First-principles data

Q: What does r2SCAN+rVV10 give for Cs2Sc6S9 (space group P-62m) (spin polarization neglected)?
A: The atomic volume is 23.9 A^3/atom.

Task: estimate the the study of a defect in DD-RSH-CAM (with r2SCAN's lattice and size correction) result for P vacancy in KMg4P3 (space group R-3m).
Answer: depth of the deepest anion vacancy level from the nearest band edge (DD-RSH-CAM) 0.67 eV

Q: What does r2SCAN meta-GGA give for Hf5O2 (space group C2/c)?
A: The magnetic moment is 0.00 μB/atom.

Q: What does r2SCAN+D4 give for a neutral vacancy on the Se sublattice (V_{Se}) in PtAuSe4 (space group P2/m) (Se-rich conditions)?
A: The energy of formation is 0.78 eV.

Q: What does r2SCAN meta-GGA give for MoOsBe (space group Ima2)?
A: The magnetic moment is 0.00 μB/atom.

Q: What does r2SCAN meta-GGA give for Ba2C3 (space group Pnnm)?
A: The G is 16 GPa and the Young's modulus is 44 GPa.

Task: estimate the r2SCAN+rVV10 result for BaBi2S4 (space group R-3m).
Answer: atomic volume 27.8 A^3/atom

Q: What does r2SCAN meta-GGA give for NiPt(111) (space group Fd-3m)?
A: The surface formation energy is 1.76 J/m².